TiN(111), with a full layer of O in the places of the next N, and H on one O in three, tetrakis(dimethylamido)hafnium adsorbed on a full inhibitor layer of 3-hexyne (bound by hexyne + H* → C6H11*; 3.1 per nm²), 1.62 nm² cell
functional: r2SCAN+rVV10
shortest H···H distance between the molecule and an inhibitor: 2.13 Å
height of the precursor's Hf relative to the undisturbed layer's topmost non-H atom: 3.1 Å
net molecular charge in the adsorbed state (Bader partitioning): 0.02 e

hydroxylated monoclinic HfO2(-111), with 2.3 terminal OH and 2.3 bridging OH per nm², MoCl5 adsorbed on a full inhibitor layer of (dimethylamino)trimethylsilane (bound by SiMe3(NMe2) + H* → SiC3H9* + C2H7N; 3.1 per nm²), less one molecule per cell,, 1.31 nm² cell
functional: transition-state theory on optB88-vdW//r2SCAN+rVV10
remark: not checked against measurements; the reference layer relaxed to a lower form; with estimated vibrations
Arrhenius E$_{des}$ for intact molecular desorption at 400 °C: 1.13 eV
base-10 logarithm of the rate constant for desorption of the intact molecule in s⁻¹ at 250 °C: 8.2
base-10 logarithm of the rate constant for desorption of the intact molecule in s⁻¹ at 400 °C: 10.7
base-10 logarithm of the rate constant for desorption of the intact molecule in s⁻¹ at 550 °C: 12.2